Relaxed structures from a DFT study of interstitial Si at the threading edge (a-type) dislocation in SiC (P63mc)

They can include metastable forms and reference structures, such as a clean host or a free molecule. Learned potentials proposed many of the starting structures, and made any amorphous part.

The defect in the perfect supercell (C240Si241), relaxed in r2SCAN:
481
Lattice="15.3883 -15.992 0 15.3883 15.992 0 0 0 10.0766" pbc="T T T"
Si 7.696 -8 0.001
Si 6.159 -5.341 0.007
Si 9.232 -5.329 0.001
Si 24.622 -5.329 0.001
Si 4.641 -2.693 0.032
Si 7.696 -2.667 0.007
Si 10.77 -2.663 0.001
Si 23.084 -2.663 0.001
Si 26.157 -2.667 0.007
Si 6.161 -0.004 0.009
Si 9.231 0.001 0.003
Si 12.308 0.001 0
Si 21.546 0.001 0
Si 24.622 0.001 0.003
Si 27.692 -0.004 0.01
Si 10.769 2.665 -0.001
Si 13.848 2.663 0
Si 16.927 2.663 0
Si 20.006 2.664 0
Si 23.084 2.665 0
Si 12.308 5.327 0.001
Si 15.387 5.325 0.002
Si 18.467 5.325 0.002
Si 21.546 5.327 0.001
Si 10.77 7.992 0.001
Si 13.847 7.986 0.004
Si 16.927 7.985 0.005
Si 20.007 7.986 0.004
Si 15.386 10.643 0.006
Si 18.468 10.643 0.006
Si 12.306 10.65 0.007
Si 13.824 13.299 0.032
Si 16.927 13.285 0.026
Si 3.143 -0.032 0.124
Si 30.711 -0.032 0.124
C 13.839 -13.312 1.863
C 16.927 -13.306 1.87
C 12.308 -10.652 1.878
C 15.379 -10.643 1.856
C 18.475 -10.642 1.856
C 7.696 -7.998 1.889
C 10.77 -7.99 1.884
C 13.845 -7.984 1.877
C 16.927 -7.984 1.873
C 20.009 -7.984 1.877
C 23.084 -7.99 1.884
C 6.158 -5.337 1.896
C 9.232 -5.329 1.89
C 12.308 -5.323 1.885
C 15.387 -5.322 1.881
C 18.467 -5.322 1.881
C 21.546 -5.323 1.885
C 24.622 -5.329 1.89
C 4.629 -2.677 1.915
C 7.695 -2.666 1.896
C 10.77 -2.662 1.889
C 13.848 -2.66 1.886
C 16.927 -2.66 1.885
C 20.006 -2.66 1.886
C 23.084 -2.662 1.889
C 26.159 -2.666 1.896
C 6.157 -0.001 1.897
C 9.231 0.001 1.891
C 12.308 0.002 1.888
C 15.387 0.002 1.887
C 18.467 0.002 1.887
C 21.546 0.002 1.889
C 24.623 0.001 1.891
C 27.697 -0.001 1.898
C 4.626 2.68 1.863
C 7.693 2.669 1.885
C 10.769 2.666 1.888
C 13.848 2.665 1.889
C 16.927 2.664 1.889
C 20.006 2.665 1.889
C 23.085 2.666 1.888
C 26.161 2.669 1.886
C 6.158 5.34 1.878
C 9.232 5.332 1.886
C 12.308 5.328 1.889
C 15.387 5.327 1.891
C 18.467 5.327 1.891
C 21.546 5.328 1.889
C 24.622 5.332 1.886
C 10.77 7.994 1.889
C 13.847 7.989 1.892
C 16.927 7.988 1.893
C 20.007 7.989 1.892
C 15.386 10.649 1.895
C 18.468 10.649 1.894
C 12.307 10.655 1.896
C 13.836 13.315 1.915
C 16.927 13.302 1.898
C 3.102 -0.014 1.96
C 30.752 -0.014 1.96
Si 15.372 -14.192 2.496
Si 13.847 -11.537 2.503
Si 16.927 -11.508 2.47
Si 9.234 -8.883 2.518
Si 12.309 -8.875 2.511
Si 15.385 -8.867 2.502
Si 18.469 -8.867 2.502
Si 21.545 -8.875 2.511
Si 7.696 -6.222 2.523
Si 10.771 -6.214 2.518
Si 13.847 -6.208 2.512
Si 16.927 -6.207 2.51
Si 20.007 -6.208 2.512
Si 23.083 -6.214 2.518
Si 6.163 -3.563 2.537
Si 9.233 -3.552 2.524
Si 24.621 -3.552 2.524
Si 12.309 -3.548 2.518
Si 15.387 -3.546 2.515
Si 18.466 -3.546 2.515
Si 21.545 -3.548 2.518
Si 1.539 -0.919 2.53
Si 7.695 -0.889 2.528
Si 10.77 -0.886 2.521
Si 13.848 -0.885 2.518
Si 16.927 -0.884 2.518
Si 20.006 -0.884 2.518
Si 23.084 -0.886 2.521
Si 26.159 -0.889 2.529
Si 3.094 1.8 2.496
Si 6.155 1.781 2.516
Si 9.231 1.779 2.519
Si 12.308 1.778 2.52
Si 15.387 1.778 2.52
Si 18.467 1.778 2.52
Si 21.545 1.778 2.52
Si 24.623 1.779 2.519
Si 27.698 1.781 2.516
Si 7.693 4.446 2.515
Si 10.769 4.442 2.519
Si 13.848 4.44 2.521
Si 16.927 4.44 2.521
Si 20.006 4.44 2.521
Si 23.085 4.442 2.519
Si 26.161 4.446 2.515
Si 4.619 4.455 2.503
Si 9.231 7.109 2.518
Si 12.308 7.103 2.522
Si 15.387 7.102 2.523
Si 18.467 7.102 2.523
Si 21.546 7.103 2.522
Si 10.769 9.77 2.523
Si 13.846 9.764 2.526
Si 16.927 9.764 2.527
Si 20.008 9.764 2.526
Si 12.302 12.429 2.538
Si 15.379 12.422 2.531
Si 18.475 12.422 2.531
Si 4.64 -0.905 2.563
Si 29.214 -0.905 2.563
C 16.927 -11.455 4.338
C 15.36 -14.159 4.356
C 13.847 -11.529 4.4
C 9.234 -8.883 4.412
C 12.308 -8.872 4.406
C 15.382 -8.854 4.396
C 18.472 -8.854 4.396
C 21.545 -8.872 4.406
C 7.696 -6.221 4.418
C 10.77 -6.212 4.412
C 13.846 -6.203 4.406
C 16.927 -6.202 4.404
C 20.008 -6.202 4.406
C 23.083 -6.212 4.412
C 6.157 -3.558 4.428
C 9.231 -3.551 4.418
C 24.623 -3.551 4.418
C 12.308 -3.545 4.412
C 15.387 -3.543 4.409
C 18.467 -3.543 4.41
C 21.546 -3.545 4.412
C 1.539 -0.948 4.39
C 4.612 -0.889 4.439
C 7.688 -0.886 4.423
C 10.768 -0.884 4.416
C 13.847 -0.883 4.413
C 16.927 -0.882 4.412
C 20.007 -0.883 4.413
C 23.086 -0.884 4.416
C 26.166 -0.886 4.423
C 29.242 -0.889 4.44
C 3.105 1.833 4.356
C 6.155 1.781 4.412
C 9.23 1.779 4.414
C 12.308 1.779 4.414
C 15.387 1.779 4.414
C 18.467 1.779 4.414
C 21.546 1.779 4.414
C 24.624 1.779 4.414
C 27.699 1.781 4.412
C 7.692 4.446 4.409
C 10.768 4.442 4.413
C 13.847 4.441 4.415
C 16.927 4.44 4.416
C 20.007 4.441 4.415
C 23.085 4.442 4.413
C 26.162 4.446 4.409
C 4.618 4.463 4.4
C 9.231 7.109 4.412
C 12.307 7.103 4.416
C 15.387 7.102 4.418
C 18.467 7.102 4.418
C 21.547 7.103 4.416
C 10.77 9.771 4.418
C 13.844 9.762 4.42
C 16.927 9.764 4.422
C 20.01 9.762 4.42
C 12.309 12.434 4.428
C 15.378 12.418 4.418
C 18.476 12.418 4.418
Si 16.927 -13.219 4.887
Si 13.842 -13.308 5.02
Si 12.308 -10.647 5.028
Si 15.381 -10.624 5.013
Si 18.473 -10.624 5.013
Si 7.696 -7.998 5.039
Si 10.77 -7.989 5.034
Si 13.844 -7.976 5.027
Si 16.927 -7.976 5.022
Si 20.01 -7.976 5.027
Si 23.084 -7.989 5.034
Si 6.157 -5.336 5.046
Si 9.231 -5.328 5.04
Si 12.307 -5.32 5.034
Si 15.387 -5.318 5.031
Si 18.467 -5.318 5.031
Si 21.547 -5.32 5.034
Si 24.622 -5.328 5.04
Si 7.691 -2.665 5.047
Si 10.768 -2.66 5.039
Si 13.847 -2.658 5.036
Si 16.927 -2.658 5.034
Si 20.007 -2.658 5.036
Si 23.085 -2.66 5.039
Si 26.163 -2.665 5.047
Si 0.053 0.032 4.995
Si 3.025 0.032 4.995
Si 6.143 0.003 5.048
Si 9.227 0.002 5.04
Si 12.307 0.003 5.038
Si 15.387 0.003 5.037
Si 18.467 0.003 5.037
Si 21.547 0.003 5.038
Si 24.627 0.002 5.041
Si 27.711 0.003 5.048
Si 4.624 2.684 5.02
Si 7.693 2.668 5.035
Si 10.769 2.666 5.037
Si 13.847 2.665 5.038
Si 16.927 2.665 5.039
Si 20.006 2.665 5.038
Si 23.085 2.666 5.038
Si 26.161 2.668 5.035
Si 6.157 5.344 5.028
Si 9.231 5.332 5.035
Si 12.308 5.327 5.039
Si 15.387 5.327 5.04
Si 18.467 5.327 5.04
Si 21.546 5.328 5.039
Si 24.623 5.332 5.035
Si 10.77 7.994 5.039
Si 13.846 7.987 5.042
Si 16.927 7.988 5.043
Si 20.008 7.988 5.042
Si 15.383 10.646 5.047
Si 18.471 10.646 5.046
Si 12.309 10.656 5.046
Si 16.927 13.281 5.03
Si 4.612 -2.67 5.055
Si 13.853 13.322 5.055
Si 1.539 1.141 6.527
C 16.927 -13.096 6.815
C 13.857 -13.316 6.919
C 12.308 -10.65 6.916
C 15.375 -10.616 6.904
C 18.479 -10.616 6.904
C 7.696 -8 6.928
C 10.77 -7.989 6.923
C 13.842 -7.973 6.915
C 16.927 -7.974 6.912
C 20.012 -7.973 6.915
C 23.084 -7.989 6.923
C 6.158 -5.341 6.934
C 9.231 -5.328 6.928
C 12.306 -5.319 6.923
C 15.386 -5.318 6.919
C 18.467 -5.318 6.919
C 21.548 -5.319 6.923
C 24.623 -5.328 6.928
C 4.613 -2.684 6.941
C 7.688 -2.664 6.935
C 10.767 -2.66 6.928
C 13.847 -2.658 6.924
C 16.927 -2.658 6.923
C 20.007 -2.658 6.924
C 23.087 -2.66 6.928
C 26.165 -2.663 6.935
C 3.095 -0.014 6.929
C 6.14 0.001 6.939
C 9.225 0.002 6.929
C 12.306 0.002 6.927
C 15.387 0.003 6.926
C 18.467 0.003 6.926
C 21.548 0.003 6.927
C 24.629 0.002 6.93
C 27.714 0.001 6.939
C 30.759 -0.014 6.929
C 4.609 2.676 6.919
C 7.689 2.667 6.924
C 10.768 2.665 6.926
C 13.847 2.664 6.927
C 16.927 2.663 6.927
C 20.007 2.664 6.927
C 23.086 2.665 6.926
C 26.164 2.667 6.924
C 6.157 5.342 6.916
C 9.231 5.331 6.924
C 12.307 5.325 6.927
C 15.387 5.324 6.929
C 18.467 5.324 6.929
C 21.547 5.325 6.927
C 24.623 5.331 6.924
C 10.769 7.992 6.928
C 13.844 7.981 6.93
C 16.927 7.982 6.932
C 20.01 7.982 6.93
C 15.377 10.629 6.935
C 18.477 10.629 6.935
C 12.307 10.651 6.934
C 16.927 13.227 6.898
C 13.852 13.307 6.941
Si 12.31 -12.427 7.548
Si 15.374 -12.383 7.532
Si 18.48 -12.383 7.532
Si 13.84 -9.746 7.541
Si 16.927 -9.748 7.537
Si 20.014 -9.745 7.541
Si 15.386 -7.093 7.547
Si 18.468 -7.093 7.547
Si 6.156 3.566 7.548
Si 10.769 -9.767 7.552
Si 9.231 -7.105 7.557
Si 12.305 -7.094 7.552
Si 21.549 -7.094 7.552
Si 4.619 -4.46 7.567
Si 7.691 -4.443 7.562
Si 10.768 -4.436 7.557
Si 13.847 -4.434 7.553
Si 16.927 -4.433 7.552
Si 20.007 -4.434 7.553
Si 23.086 -4.436 7.557
Si 26.162 -4.443 7.562
Si 3.04 -1.845 7.588
Si 6.142 -1.783 7.569
Si 9.227 -1.775 7.561
Si 12.307 -1.773 7.557
Si 15.387 -1.773 7.556
Si 18.467 -1.773 7.556
Si 21.547 -1.773 7.557
Si 24.627 -1.775 7.562
Si 27.711 -1.783 7.569
Si 4.615 0.902 7.575
Si 7.686 0.89 7.561
Si 10.766 0.889 7.559
Si 13.847 0.889 7.558
Si 16.927 0.888 7.557
Si 20.007 0.889 7.558
Si 23.087 0.889 7.559
Si 26.167 0.89 7.561
Si 29.239 0.902 7.576
Si 15.387 3.549 7.559
Si 18.467 3.549 7.559
Si 9.23 3.555 7.556
Si 12.307 3.55 7.558
Si 21.547 3.55 7.558
Si 24.624 3.555 7.556
Si 7.696 6.226 7.552
Si 10.77 6.216 7.558
Si 13.846 6.209 7.56
Si 16.927 6.209 7.561
Si 20.008 6.209 7.56
Si 23.084 6.216 7.558
Si 9.235 8.887 7.557
Si 12.308 8.876 7.562
Si 15.382 8.862 7.564
Si 18.471 8.862 7.564
Si 21.546 8.876 7.562
Si 13.847 11.531 7.567
Si 16.927 11.491 7.554
Si 15.424 14.147 7.588
Si 1.538 -0.177 8.222
C 12.307 -12.43 9.44
C 15.389 -12.436 9.425
C 18.465 -12.436 9.425
C 10.769 -9.767 9.447
C 13.845 -9.762 9.435
C 16.927 -9.762 9.432
C 20.009 -9.762 9.434
C 12.307 -7.1 9.446
C 15.387 -7.099 9.441
C 18.467 -7.099 9.441
C 21.547 -7.1 9.446
C 13.847 -4.437 9.448
C 16.927 -4.436 9.446
C 20.007 -4.436 9.448
C 6.159 3.562 9.44
C 7.696 6.225 9.446
C 9.231 -7.106 9.452
C 4.62 -4.46 9.463
C 7.692 -4.444 9.457
C 10.769 -4.438 9.452
C 23.085 -4.438 9.452
C 26.161 -4.444 9.457
C 3.102 -1.811 9.504
C 6.157 -1.78 9.464
C 9.231 -1.775 9.456
C 12.308 -1.774 9.452
C 15.387 -1.774 9.45
C 18.467 -1.774 9.45
C 21.545 -1.774 9.452
C 24.622 -1.775 9.456
C 27.697 -1.78 9.464
C 4.613 0.89 9.471
C 7.692 0.89 9.456
C 10.769 0.889 9.453
C 13.847 0.888 9.452
C 16.927 0.888 9.452
C 20.006 0.888 9.452
C 23.085 0.889 9.453
C 26.162 0.89 9.456
C 29.241 0.89 9.471
C 15.387 3.549 9.453
C 18.467 3.549 9.453
C 9.231 3.555 9.45
C 12.308 3.551 9.453
C 21.546 3.551 9.453
C 24.622 3.555 9.45
C 10.771 6.216 9.452
C 13.847 6.211 9.455
C 16.927 6.21 9.456
C 20.006 6.211 9.455
C 23.083 6.216 9.452
C 9.235 8.886 9.452
C 12.309 8.876 9.457
C 15.386 8.868 9.458
C 18.468 8.868 9.458
C 21.545 8.876 9.457
C 13.845 11.532 9.463
C 16.927 11.52 9.452
C 15.363 14.181 9.504
C 1.539 0.84 9.672
Si 13.844 -13.313 10.063
Si 16.927 -13.315 10.058
Si 12.308 -10.652 10.066
Si 15.385 -10.649 10.051
Si 18.469 -10.649 10.051
Si 10.77 -7.991 10.072
Si 13.847 -7.986 10.065
Si 16.927 -7.985 10.062
Si 20.007 -7.986 10.065
Si 23.084 -7.991 10.072
Si 12.308 -5.324 10.073
Si 15.387 -5.323 10.069
Si 18.467 -5.323 10.069
Si 21.546 -5.324 10.073
Si 13.848 -2.661 10.074
Si 16.927 -2.661 10.073
Si 20.006 -2.661 10.074
Si 15.387 0.001 10.075
Si 18.467 0.001 10.075
Si 4.622 2.679 10.062
Si 7.693 2.669 10.074
Si 26.161 2.669 10.074
Si 6.157 5.34 10.066
Si 9.232 5.332 10.074
Si 24.622 5.332 10.074

The defect in the perfect supercell (C240Si241, charge +2), relaxed in r2SCAN:
481
Lattice="15.3883 -15.992 0 15.3883 15.992 0 0 0 10.0766" pbc="T T T"
Si 13.825 -13.287 -0.001
Si 16.927 -13.272 0.019
Si 4.659 -2.686 0.019
Si 6.198 0.008 -0.001
Si 27.656 0.008 -0.001
Si 4.641 2.705 -0.001
Si 15.37 10.627 -0.001
Si 18.484 10.627 0
Si 13.807 13.306 0.019
Si 3.234 0.094 0.121
Si 30.621 0.094 0.121
Si 16.927 13.151 0.121
C 15.372 -15.978 1.933
C 13.842 -13.315 1.884
C 16.927 -13.317 1.889
C 12.306 -10.652 1.884
C 15.386 -10.653 1.883
C 18.468 -10.653 1.883
C 7.694 -7.993 1.884
C 10.77 -7.99 1.884
C 13.848 -7.99 1.884
C 16.927 -7.99 1.884
C 20.006 -7.99 1.884
C 23.084 -7.99 1.884
C 6.156 -5.33 1.883
C 9.233 -5.326 1.884
C 12.31 -5.326 1.884
C 15.388 -5.326 1.884
C 18.466 -5.326 1.884
C 21.543 -5.326 1.884
C 24.621 -5.326 1.884
C 4.621 -2.664 1.89
C 7.698 -2.661 1.883
C 10.774 -2.661 1.884
C 13.85 -2.661 1.884
C 16.927 -2.662 1.884
C 20.004 -2.661 1.884
C 23.08 -2.661 1.884
C 26.156 -2.661 1.883
C 3.094 0.014 1.933
C 6.165 0.006 1.884
C 9.239 0.005 1.884
C 12.313 0.004 1.884
C 15.389 0.003 1.884
C 18.465 0.003 1.884
C 21.541 0.004 1.884
C 24.615 0.005 1.884
C 27.689 0.006 1.884
C 4.623 2.677 1.884
C 7.698 2.672 1.885
C 10.774 2.669 1.885
C 13.85 2.668 1.885
C 16.927 2.667 1.885
C 20.004 2.668 1.885
C 23.08 2.669 1.885
C 26.156 2.672 1.885
C 6.159 5.34 1.884
C 9.235 5.335 1.884
C 12.311 5.332 1.885
C 15.388 5.331 1.885
C 18.466 5.331 1.885
C 21.543 5.332 1.885
C 24.619 5.335 1.884
C 10.772 7.999 1.884
C 13.848 7.994 1.885
C 16.927 7.995 1.885
C 20.006 7.994 1.885
C 12.309 10.662 1.883
C 15.385 10.655 1.884
C 18.469 10.655 1.884
C 13.845 13.328 1.89
C 16.927 13.312 1.933
Si 15.377 -14.173 2.534
Si 13.842 -11.53 2.518
Si 16.927 -11.521 2.518
Si 9.233 -8.88 2.516
Si 12.308 -8.873 2.516
Si 15.387 -8.87 2.516
Si 18.467 -8.87 2.516
Si 21.546 -8.873 2.516
Si 7.701 -6.22 2.516
Si 10.774 -6.214 2.516
Si 13.85 -6.211 2.516
Si 16.927 -6.21 2.516
Si 20.004 -6.211 2.516
Si 23.079 -6.214 2.516
Si 6.176 -3.561 2.518
Si 9.242 -3.552 2.516
Si 24.612 -3.552 2.516
Si 12.315 -3.549 2.516
Si 15.389 -3.548 2.516
Si 18.465 -3.548 2.516
Si 21.539 -3.549 2.516
Si 1.539 -0.884 2.529
Si 4.655 -0.893 2.535
Si 7.712 -0.886 2.518
Si 10.78 -0.885 2.516
Si 13.853 -0.885 2.516
Si 16.927 -0.885 2.516
Si 20.001 -0.885 2.516
Si 23.074 -0.885 2.516
Si 26.142 -0.886 2.518
Si 29.2 -0.893 2.534
Si 3.089 1.819 2.534
Si 6.168 1.788 2.519
Si 9.241 1.782 2.517
Si 12.314 1.779 2.516
Si 15.389 1.778 2.516
Si 18.465 1.778 2.516
Si 21.54 1.779 2.516
Si 24.613 1.782 2.517
Si 27.686 1.788 2.519
Si 10.774 4.445 2.516
Si 13.85 4.442 2.516
Si 16.927 4.441 2.516
Si 20.004 4.442 2.516
Si 23.08 4.445 2.516
Si 4.624 4.462 2.518
Si 7.699 4.451 2.517
Si 26.155 4.451 2.517
Si 9.232 7.112 2.516
Si 12.307 7.105 2.517
Si 15.387 7.102 2.517
Si 18.467 7.102 2.517
Si 21.547 7.105 2.517
Si 10.765 9.772 2.516
Si 13.84 9.762 2.518
Si 16.927 9.761 2.519
Si 20.014 9.762 2.518
Si 12.29 12.431 2.518
Si 15.361 12.413 2.534
Si 18.493 12.413 2.535
C 15.387 -14.193 4.408
C 13.847 -11.539 4.41
C 16.927 -11.532 4.407
C 9.233 -8.881 4.41
C 12.309 -8.877 4.41
C 15.387 -8.876 4.41
C 18.467 -8.876 4.41
C 21.545 -8.877 4.41
C 7.697 -6.218 4.41
C 10.772 -6.214 4.41
C 13.849 -6.213 4.41
C 16.927 -6.213 4.41
C 20.005 -6.213 4.41
C 23.082 -6.214 4.41
C 6.166 -3.556 4.407
C 9.237 -3.55 4.41
C 24.617 -3.55 4.41
C 12.312 -3.55 4.41
C 15.389 -3.55 4.41
C 18.465 -3.55 4.41
C 21.542 -3.55 4.41
C 1.539 -0.884 4.407
C 4.633 -0.892 4.408
C 7.701 -0.885 4.41
C 10.775 -0.885 4.41
C 13.851 -0.885 4.41
C 16.927 -0.885 4.41
C 20.003 -0.885 4.41
C 23.078 -0.885 4.41
C 26.153 -0.885 4.41
C 29.222 -0.892 4.408
C 3.079 1.799 4.408
C 6.157 1.782 4.412
C 9.235 1.781 4.41
C 12.312 1.78 4.41
C 15.389 1.779 4.41
C 18.465 1.779 4.41
C 21.542 1.78 4.41
C 24.619 1.781 4.41
C 27.697 1.782 4.412
C 7.695 4.448 4.41
C 10.772 4.445 4.41
C 13.849 4.444 4.41
C 16.927 4.444 4.41
C 20.005 4.444 4.41
C 23.082 4.445 4.41
C 26.159 4.448 4.41
C 4.619 4.453 4.41
C 9.232 7.111 4.41
C 12.309 7.108 4.41
C 15.387 7.108 4.411
C 18.466 7.108 4.411
C 21.545 7.108 4.41
C 10.769 9.774 4.41
C 13.845 9.771 4.411
C 16.927 9.774 4.412
C 20.009 9.771 4.411
C 12.299 12.436 4.407
C 15.374 12.432 4.408
C 18.48 12.432 4.408
Si 13.837 -13.308 5.035
Si 16.927 -13.297 5.02
Si 12.304 -10.649 5.034
Si 15.384 -10.645 5.034
Si 18.47 -10.645 5.034
Si 7.695 -7.996 5.034
Si 10.77 -7.989 5.034
Si 13.847 -7.986 5.034
Si 16.927 -7.985 5.034
Si 20.007 -7.986 5.034
Si 23.084 -7.989 5.034
Si 6.162 -5.336 5.034
Si 9.237 -5.328 5.034
Si 12.312 -5.325 5.034
Si 15.389 -5.324 5.034
Si 18.465 -5.324 5.034
Si 21.542 -5.325 5.034
Si 24.617 -5.328 5.034
Si 4.637 -2.673 5.021
Si 7.706 -2.663 5.034
Si 10.778 -2.661 5.034
Si 13.852 -2.661 5.034
Si 16.927 -2.661 5.034
Si 20.002 -2.661 5.034
Si 23.076 -2.661 5.034
Si 26.148 -2.663 5.034
Si 3.101 0.018 4.995
Si 6.174 0.008 5.035
Si 9.244 0.005 5.034
Si 12.316 0.004 5.034
Si 15.39 0.003 5.034
Si 18.464 0.003 5.034
Si 21.538 0.004 5.034
Si 24.61 0.005 5.034
Si 27.68 0.008 5.035
Si 30.753 0.018 4.995
Si 4.629 2.684 5.035
Si 7.704 2.674 5.035
Si 10.777 2.669 5.034
Si 13.852 2.667 5.035
Si 16.927 2.666 5.035
Si 20.002 2.667 5.035
Si 23.077 2.669 5.035
Si 26.151 2.674 5.035
Si 6.162 5.343 5.034
Si 9.237 5.336 5.034
Si 12.312 5.33 5.034
Si 15.388 5.328 5.035
Si 18.465 5.328 5.035
Si 21.543 5.33 5.034
Si 24.617 5.336 5.034
Si 10.77 7.996 5.034
Si 13.846 7.989 5.034
Si 16.927 7.988 5.035
Si 20.008 7.989 5.034
Si 15.382 10.647 5.035
Si 18.472 10.647 5.035
Si 12.303 10.656 5.034
Si 13.828 13.319 5.02
Si 16.927 13.303 4.995
C 13.84 -13.308 6.925
C 16.927 -13.297 6.909
C 12.306 -10.65 6.922
C 15.386 -10.651 6.923
C 18.468 -10.651 6.923
C 7.695 -7.993 6.923
C 10.77 -7.989 6.922
C 13.848 -7.989 6.922
C 16.927 -7.99 6.922
C 20.006 -7.989 6.922
C 23.084 -7.989 6.922
C 6.158 -5.331 6.923
C 9.234 -5.326 6.922
C 12.311 -5.326 6.922
C 15.388 -5.326 6.922
C 18.466 -5.326 6.922
C 21.543 -5.326 6.922
C 24.62 -5.326 6.922
C 4.637 -2.673 6.909
C 7.699 -2.662 6.923
C 10.774 -2.662 6.923
C 13.851 -2.662 6.923
C 16.927 -2.662 6.923
C 20.003 -2.662 6.923
C 23.08 -2.662 6.923
C 26.155 -2.662 6.923
C 3.131 0.036 6.867
C 6.172 0.005 6.925
C 9.241 0.004 6.922
C 12.314 0.003 6.923
C 15.389 0.003 6.923
C 18.465 0.003 6.923
C 21.54 0.003 6.923
C 24.613 0.004 6.922
C 27.682 0.005 6.925
C 30.723 0.036 6.867
C 4.626 2.684 6.925
C 7.699 2.672 6.923
C 10.774 2.669 6.923
C 13.85 2.667 6.923
C 16.927 2.667 6.923
C 20.004 2.667 6.923
C 23.08 2.669 6.923
C 26.155 2.672 6.923
C 6.16 5.342 6.922
C 9.235 5.336 6.923
C 12.31 5.332 6.923
C 15.388 5.331 6.923
C 18.466 5.331 6.923
C 21.544 5.332 6.923
C 24.619 5.336 6.923
C 10.771 7.999 6.923
C 13.846 7.993 6.922
C 16.927 7.994 6.924
C 20.008 7.993 6.922
C 15.381 10.65 6.925
C 18.473 10.65 6.925
C 12.308 10.661 6.923
C 13.829 13.319 6.909
C 16.927 13.268 6.866
Si 3.091 -1.78 7.425
Si 1.539 0.91 7.425
Si 15.374 14.211 7.425
Si 15.38 -12.42 7.546
Si 18.474 -12.42 7.546
Si 4.623 -4.452 7.547
Si 6.17 -1.772 7.547
Si 27.683 -1.772 7.546
Si 4.649 0.912 7.527
Si 29.205 0.912 7.527
Si 13.843 11.54 7.547
Si 16.927 11.516 7.527
Si 12.296 -12.419 7.552
Si 10.766 -9.763 7.553
Si 13.844 -9.76 7.552
Si 16.927 -9.76 7.552
Si 20.01 -9.76 7.552
Si 9.233 -7.103 7.554
Si 12.309 -7.1 7.554
Si 15.388 -7.099 7.553
Si 18.466 -7.099 7.553
Si 21.545 -7.1 7.554
Si 7.7 -4.441 7.552
Si 10.775 -4.438 7.554
Si 13.851 -4.437 7.554
Si 16.927 -4.436 7.554
Si 20.003 -4.437 7.554
Si 23.079 -4.438 7.553
Si 26.154 -4.441 7.552
Si 9.242 -1.772 7.553
Si 12.315 -1.773 7.554
Si 15.39 -1.773 7.554
Si 18.464 -1.773 7.554
Si 21.539 -1.773 7.554
Si 24.611 -1.772 7.553
Si 7.714 0.897 7.552
Si 10.782 0.893 7.554
Si 13.853 0.891 7.554
Si 16.927 0.89 7.554
Si 20.001 0.891 7.554
Si 23.072 0.893 7.554
Si 26.14 0.897 7.552
Si 6.17 3.573 7.552
Si 9.242 3.561 7.554
Si 12.314 3.555 7.554
Si 15.389 3.552 7.554
Si 18.465 3.552 7.554
Si 21.54 3.555 7.554
Si 24.612 3.561 7.554
Si 7.7 6.229 7.553
Si 10.774 6.221 7.554
Si 13.849 6.214 7.554
Si 16.927 6.212 7.554
Si 20.005 6.214 7.554
Si 23.08 6.221 7.554
Si 9.233 8.889 7.553
Si 12.308 8.881 7.553
Si 15.383 8.868 7.552
Si 18.471 8.868 7.552
Si 21.546 8.881 7.553
Si 1.539 -0.884 8.879
C 12.298 -12.422 9.447
C 15.387 -12.442 9.446
C 18.467 -12.442 9.446
C 10.767 -9.764 9.448
C 13.848 -9.769 9.447
C 16.927 -9.769 9.447
C 20.006 -9.769 9.447
C 9.231 -7.102 9.448
C 12.31 -7.103 9.448
C 15.388 -7.103 9.448
C 18.466 -7.103 9.448
C 21.544 -7.103 9.448
C 4.608 -4.434 9.446
C 7.693 -4.437 9.447
C 10.771 -4.438 9.448
C 13.849 -4.438 9.448
C 16.927 -4.439 9.448
C 20.005 -4.438 9.448
C 23.083 -4.438 9.448
C 26.161 -4.437 9.447
C 6.148 -1.767 9.446
C 9.233 -1.772 9.448
C 12.311 -1.773 9.448
C 15.388 -1.774 9.448
C 18.465 -1.774 9.448
C 21.543 -1.773 9.448
C 24.621 -1.772 9.448
C 27.706 -1.767 9.446
C 4.662 0.919 9.439
C 7.71 0.897 9.447
C 10.778 0.893 9.448
C 13.852 0.891 9.448
C 16.927 0.891 9.448
C 20.002 0.891 9.448
C 23.076 0.893 9.448
C 26.144 0.897 9.447
C 29.192 0.919 9.439
C 6.168 3.57 9.447
C 9.239 3.56 9.448
C 12.313 3.556 9.448
C 15.389 3.555 9.448
C 18.465 3.555 9.448
C 21.541 3.556 9.448
C 24.616 3.56 9.448
C 7.699 6.228 9.448
C 10.775 6.224 9.448
C 13.849 6.217 9.448
C 16.927 6.217 9.448
C 20.005 6.217 9.448
C 23.08 6.224 9.448
C 9.235 8.89 9.448
C 12.313 8.888 9.448
C 15.385 8.872 9.447
C 18.469 8.872 9.447
C 21.541 8.888 9.448
C 16.927 11.501 9.439
C 13.858 11.558 9.446
C 3.063 -1.764 9.472
C 1.539 0.876 9.471
C 15.403 14.228 9.472
Si 12.302 -10.644 10.073
Si 15.387 -10.644 10.072
Si 18.467 -10.644 10.072
Si 7.696 -7.994 10.073
Si 10.771 -7.988 10.073
Si 13.849 -7.986 10.072
Si 16.927 -7.985 10.072
Si 20.005 -7.986 10.072
Si 23.083 -7.988 10.073
Si 6.165 -5.334 10.073
Si 9.237 -5.328 10.072
Si 12.313 -5.325 10.072
Si 15.389 -5.324 10.072
Si 18.465 -5.324 10.072
Si 21.541 -5.325 10.072
Si 24.616 -5.328 10.072
Si 7.706 -2.666 10.073
Si 10.777 -2.663 10.072
Si 13.852 -2.661 10.072
Si 16.927 -2.661 10.072
Si 20.002 -2.661 10.073
Si 23.077 -2.663 10.072
Si 26.148 -2.666 10.073
Si 9.249 0.004 10.073
Si 12.317 0.003 10.073
Si 15.39 0.002 10.073
Si 18.464 0.002 10.073
Si 21.537 0.003 10.073
Si 24.605 0.004 10.073
Si 7.708 2.677 10.074
Si 10.778 2.669 10.073
Si 13.852 2.666 10.073
Si 16.927 2.665 10.073
Si 20.002 2.666 10.073
Si 23.076 2.669 10.073
Si 26.147 2.677 10.074
Si 6.164 5.348 10.073
Si 9.237 5.338 10.073
Si 12.31 5.33 10.073
Si 15.388 5.327 10.073
Si 18.466 5.327 10.073
Si 21.543 5.33 10.073
Si 24.617 5.338 10.073
Si 10.77 7.998 10.073
Si 13.843 7.986 10.074
Si 16.927 7.984 10.074
Si 20.011 7.986 10.074
Si 12.301 10.658 10.073
